First-principles data

According to LDA, a 2D sheet of SiSe2 (P-4m2) (3 layers) has a m_h* (harmonic average over directions) of 0.530 m_0. According to r²SCAN, In2AsPS6 (Imm2) (remark: doubtful) has a m_h* (harmonic average over directions) of 0.801 m_0. At the rVV10 level, a sheet of PdP2S6 (C2) (3 layers) shows a m_h* (harmonic average over directions) of 0.752 m_0. At the PBEsol level, Rb2K2LiAgAs2 (P-1) (remark: doubtful) shows a m_h* (harmonic average over directions) of 3.554 m_0. At the PBEsol level, Hg6TeS5 (P1) shows a m_h* (harmonic average over directions) of 0.782 m_0 and an energy relative to the composition-weighted average of HgTe and HgS in their P3221 forms of 17.19 meV per atom. According to r²SCAN+D4, AgBi2S3F (P21/m) (remark: doubtful) has a m_h* (harmonic average over directions) of 0.684 m_0. At the r²SCAN+D3(BJ) level, In2SSe2 (C2/m) shows a m_h* (harmonic average over directions) of 0.766 m_0. At the r²SCAN+D3(BJ)+SOC level, cesium zinc tin selenide (Cs2ZnSnSe4) (I-42m) shows a m_h* (harmonic average over directions) of 0.606 m_0.